{"formula": "splitting of SiH2OH* into SiH2* and OH* on the Mo3Si(110) surface with silicon as the outermost layer", "xc": "r²SCAN+rVV10//rev-vdW-DF2", "remark": "the same calculation in rev-vdW-DF2 missed its lab check", "activation energy from the adsorbed reactant [eV]": 0.36}
{"formula": "IrCl* → Ir* + Cl* on O-precovered Ir(111) (9.7 O/nm²)", "case": "in-plane cell area 1.03 nm²", "xc": "RPBE//rev-vdW-DF2", "remark": "the layer rearranges into a higher form than its reference, and a lower one may exist; the barrier may be too high, as the path starts above the reactants' lowest state; the saddle has no imaginary mode on a rigid slab; the search may have missed a lower arrangement of the layer", "activation energy from the adsorbed reactant [eV]": 2.62, "reverse E_a relative to isolated adsorbed products [eV]": 1.75}
{"formula": "dissociation step *Ti(NH)I4 → *TiI4 + *NH on the (100) facet of TiN terminated by both N and Ti", "xc": "rev-vdW-DF2", "remark": "this method missed its lab check; the saddle has no imaginary mode on a rigid slab; the top lies below the separated reactants or products", "activation energy from the adsorbed reactant [eV]": 2.09}
{"formula": "loss of the CH3C(O)CHC(CH2)O ligand from Mo(CH3C(O)CHC(CH2)O)* to the Mo(321) surface, leaving Mo*", "xc": "r²SCAN+rVV10//rev-vdW-DF2", "remark": "the same calculation in rev-vdW-DF2 missed its lab check", "activation energy from the adsorbed reactant [eV]": 0.78}
{"formula": "reaction Cu(hfac)2* → Cu(CF3C(O)CC(CF3)O)(hfac)* + H* on Al-terminated θ-CuAl2(001) precovered with 0.5 hfac per nm²", "case": "1.83 nm² cell, hfac: hexafluoroacetylacetonate", "xc": "RPBE//rev-vdW-DF2", "remark": "an adsorbed state may be short-lived; it may split as it lands; the surface itself rearranges", "activation energy from the adsorbed reactant [eV]": 2.47}
{"formula": "decomposition of surface-bound SiF3CH3 to surface-bound CH3 and SiF3 on silicon-terminated tetragonal MoSi2(112)", "xc": "r²SCAN+rVV10//rev-vdW-DF2", "remark": "the same calculation in rev-vdW-DF2 missed its lab check", "activation energy from the adsorbed reactant [eV]": 1.68, "transition-state energy referenced to the vapor-phase reactant [eV]": 1.34}
{"formula": "surface reaction OC(O)CC(O)CF2O_ads → CF2C(O)CC(O)O_ads + O_ads on single-crystal Cu(111)", "xc": "rev-vdW-DF2", "remark": "this method missed its lab check", "activation energy from the adsorbed reactant [eV]": 1.34}
{"formula": "elementary step Al(N(CH3)2)Br2* ⟶ AlBr2* + N(CH3)2* on Al/Sc-terminated Al3Sc(111)", "xc": "r²SCAN+rVV10//rev-vdW-DF2", "remark": "the same calculation in rev-vdW-DF2 missed its lab check", "activation energy from the adsorbed reactant [eV]": 0.82, "transition-state energy referenced to the vapor-phase reactant [eV]": -1.33}
{"formula": "reaction Ru(acac)2(CO)* → Ru(acac)2* + CO* on Ru(0001)", "case": "acac: acetylacetonate", "xc": "RPBE//rev-vdW-DF2", "activation energy from the adsorbed reactant [eV]": 0.17}
{"formula": "formation of Mo(NH2)Br3* and HBr* from Mo(HBr)(NH2)Br3* on the Mo/N-terminated (001) facet of β-phase Mo2N", "xc": "rev-vdW-DF2", "remark": "this method missed its lab check", "activation energy from the adsorbed reactant [eV]": 0.23}
{"formula": "dissociation of adsorbed CH3NH into CH2NH* and H* on Si-terminated TaSi2(10-12)", "xc": "RPBE//rev-vdW-DF2", "activation energy from the adsorbed reactant [eV]": 1.70}
{"formula": "reaction Co(acac)3* → Co(CH3C(O)CHC(CH2)O)(acac)2* + H* on Si-terminated CoSi2(111)", "case": "acac: acetylacetonate", "xc": "r²SCAN+rVV10//rev-vdW-DF2", "remark": "the same calculation in rev-vdW-DF2 missed its lab check", "activation energy from the adsorbed reactant [eV]": 0.87, "transition-state energy referenced to the vapor-phase reactant [eV]": -0.40}
{"formula": "dissociation of adsorbed SiI2CH3 into SiICH3* and I* on Si-terminated NbSi2(10-12)", "xc": "r²SCAN+rVV10//rev-vdW-DF2", "remark": "the same calculation in rev-vdW-DF2 missed its lab check", "activation energy from the adsorbed reactant [eV]": 0.11}
{"formula": "the reaction Al(CH3)2F* → Al(CH3)2* + F* on Al-terminated Al3Ti(110)", "xc": "RPBE//rev-vdW-DF2", "remark": "further bonds break past the saddle", "activation energy from the adsorbed reactant [eV]": 0.62, "transition-state energy referenced to the vapor-phase reactant [eV]": 0.05}
{"formula": "surface reaction CH2CC_ads → CHCC_ads + H_ads on single-crystal Rh(211)", "xc": "r²SCAN+rVV10//rev-vdW-DF2", "remark": "the same calculation in rev-vdW-DF2 missed its lab check; the slab's lower magnetic state isn't used", "activation energy from the adsorbed reactant [eV]": 0.94}
{"formula": "dissociation of adsorbed AlCl3 into adsorbed AlCl2 and an adsorbed Cl atom on Al-terminated γ-TiAl(110)", "xc": "optB88-vdW//rev-vdW-DF2", "remark": "the same calculation in rev-vdW-DF2 missed its lab check", "activation energy from the adsorbed reactant [eV]": 0.23, "transition-state energy referenced to the vapor-phase reactant [eV]": -1.76}